First-principles data

## a single Ag adatom on bare wurtzite ZnO(10-10)
transition-state theory on r2SCAN+rVV10 results
remark: this method missed its lab check on barriers
rate per path of hopping in the second easiest direction (25 °C): 490000 s⁻¹
rate per path of hopping in the second easiest direction (100 °C): 9.8e+06 s⁻¹
rate per path of hopping in the second easiest direction (250 °C): 3e+08 s⁻¹
rate per path of hopping in the second easiest direction (400 °C): 2e+09 s⁻¹